Computed values

ωB97M-V//ωB97X-D3(BJ) predicts that gaseous V(SiMe3)Cl3 (name: trichloro(trimethylsilyl)vanadium) has a V 3d share of the extra electron's orbital in the relaxed anion of 84 %, a Cl 3p share of the extra electron's orbital in the relaxed anion of 14 % and a root-mean-square radius of the extra electron's orbital in the relaxed anion of 1.2 Å.